According to r2SCAN+rVV10, a platinum dopant on a zinc site in ordered Mg0.5Zn0.5Se (P-4m2, #115) (alloy with an ordered atomic arrangement) (remark: this charge state isn't settled) has a Bader charge of the Pt atom in charge state +1 of 0.20 e.